Calculated properties

According to B2GP-PLYP-D3(BJ)//ωB97X-D3(BJ), the gas-phase ion-pair formation e⁻ + YCl2(OEt) → YCl(OEt)⁺ + Cl⁻ + e⁻ (remark: not checked against measurements) has a thermochemical onset at 0 K of 7.67 eV.